When In5Ga3N8 [#81] (+0.5% (001) biaxial strain) is calculated with PET-OMAD-S (machine-learned potential), the atomic volume is 13.9 Å3/atom.